DFT results

r2SCAN+SOC gives the (0001) surface of ZrTi6Ge4 [R-3m] (7.0 Å film) a work function of 4.61 eV. HISS predicts that the (110) surface plane of Nb₃Au [P4/mmm, no. 123] (4.8 Å thick layer) has a work function of 4.30 eV. HSE06 hybrid DFT gives a (110) surface slab of AgCu₃ (~8 Å slab cut parallel to {100} of the cubic parent structure, with Pt occupying the outermost Ag sites) a work function of 4.69 eV. r2SCAN meta-GGA predicts that the (100) surface plane of TiNb₄ [C2/m, no. 12] (6.7 Å thick layer) has a work function of 3.59 eV. r2SCAN meta-GGA predicts that the (10-10) surface plane of Ti₂Cu₃Si [P6₃/mmc, no. 194] (12.6 Å thick layer) has a work function of 3.98 eV. HISS gives the (10-10) surface plane of Ti₃Cu₄Si₂ [P-62m, no. 189] (10.5 Å thick layer) a work function of 3.56 eV. optB88-vdW predicts that N at the S position (site 3 of 9) in a sheet of Hf₃Zr₂S₉Te (1/18 substitution) (remark: doubtful) has a work function of 6.23 eV. r2SCAN meta-GGA predicts that the (110) surface plane of TaMo₂ [P4/mmm, no. 123] (4.5 Å thick layer) has a work function of 4.50 eV. r2SCAN+D3(BJ) gives the (10-10) surface plane of ThIrAl [P-62m, no. 189] (18.5 Å thick layer) a work function of 2.86 eV. HSE06 hybrid DFT gives the (101) surface plane of CaY₄Pt₅ [P4/mmm, no. 123] (13.5 Å thick layer) a work function of 3.61 eV. HSE06 hybrid DFT predicts that the (11-20) surface plane of BaLaAu₄ [P6/mmm, no. 191] (9.5 Å thick layer) has a work function of 3.30 eV. rev-vdW-DF2 gives the (010) surface plane of BaAs₃ [P2₁/c, no. 14] (3.9 Å thick layer) a work function of 3.91 eV. DFT-LDA predicts that the (001) surface of Ni4CuSe8 [F-43m] (4.9 Å film) has a work function of 5.41 eV. DFT-LDA predicts that the (010) surface plane of VCr [Cmmm, no. 65] (10.4 Å thick layer) has a work function of 5.09 eV. HSE06 hybrid DFT gives the (010) surface of Fe2PtNi4 [Cm] (3.9 Å film) (remark: doubtful) a work function of 4.35 eV. DFT-LDA predicts that the (100) surface of Sr3Cr2O8 [C2] (12.9 Å film) has a work function of 2.96 eV. HSE06 hybrid DFT gives the (100) surface of V2Al3 [P4/m] (9.0 Å film) a work function of 3.84 eV. WC predicts that the (001) surface plane of TiMnSb [P4/nmm, no. 129] (18.1 Å thick layer) has a work function of 3.64 eV. HSE06 hybrid DFT gives the (0001) surface plane of CaAu₃Zn₃ [P6₃/m, no. 176] (6.3 Å thick layer) a work function of 3.45 eV. r2SCAN meta-GGA predicts that the (100) surface plane of Fe₂AlB₂ [P4/mbm, no. 127] (8.3 Å thick layer) (remark: doubtful) has a work function of 4.70 eV. DFT-LDA predicts that a (010) surface slab of Hf₂S₃ (with a thickness of about 11 Å) has a work function of 4.30 eV. optB88-vdW gives the (11-20) surface plane of TiIrGe [P-6m2, no. 187] (8.5 Å thick layer) a work function of 4.40 eV. PBEsol+SOC predicts that a (001) surface slab of NiAu (roughly 14 Å in thickness, outermost Au sites occupied by Pd) has a work function of 4.94 eV. HSEsol predicts that the (100) surface plane of Co₂PtNi₈ [C2/m, no. 12] (18.4 Å thick layer) has a work function of 4.11 eV. DFT-LDA predicts that the (001) surface of θ-CuGa2 [P4/mmm] (5.8 Å film) has a work function of 4.69 eV. PBEsol+D3 predicts that a (001) surface slab of Ba₃Sr (~14 Å thick ({110} of the parent cubic lattice)) has a work function of 2.51 eV. r2SCAN meta-GGA gives the (0001) surface plane of NiSn₃ [P6₃/m, no. 176] (4.0 Å thick layer) a work function of 4.30 eV. r2SCAN+SOC predicts that the (101) surface plane of Rh₂AgZn₃ [P4/mmm, no. 123] (11.5 Å thick layer) has a work function of 4.07 eV. vdW-DF-C09 gives a (101) surface slab of ScAgAs₂ (approximately 11 Å thick, indexed in the ordered unit cell, with Pd on the outermost Ag sites) a work function of 3.63 eV. r2SCAN+rVV10 gives the (110) surface plane of FeRh₅Ga₄ [P4/mmm, no. 123] (4.2 Å thick layer) a work function of 4.84 eV. HSE06 hybrid DFT predicts that a (100) surface slab of ScPd₇Ge₂ (approximately 8 Å thick, indexed in the ordered unit cell, with Ni on the outermost Pd sites) (remark: doubtful: the cells may differ in a second way, such as a distortion that only some of them made, so their differences needn't come from the stated change) has a work function of 4.34 eV. DFT (PBEsol) predicts that a (010) surface slab of InSn₅ (~14 Å slab cut parallel to the {110} planes of the tetragonal parent structure) has a work function of 4.04 eV.